First-principles data

Calculations on BP (F-43m) with C on 1.56% of the P sites (6.7×10²⁰ cm⁻³) (periodic array of neutral dopants, at the undoped r2SCAN lattice, site symmetry -43m) with r2SCAN (remark: not checked against measurements) yield a mean nearest-neighbour distance of carbon of 1.721 angstrom, a C offset from the regular lattice position of 0.00 angstrom and an average nearest-neighbor distance of the replaced atom in the undoped crystal of 1.964 angstrom. With r2SCAN, we obtain for AlSb (space group F-43m) doped with C to 1.1×10²¹ cm⁻³ (6.25% substitution of Sb) (charge-neutral periodic doping, cell fixed to the undoped r2SCAN+rVV10 lattice, dopant site symmetry -43m) (remark: not checked against measurements) a mean nearest-neighbour distance of carbon of 2.048 angstrom, a C offset from the regular lattice position of 0.00 angstrom and an average nearest-neighbor distance of the replaced atom in the undoped crystal of 2.667 angstrom.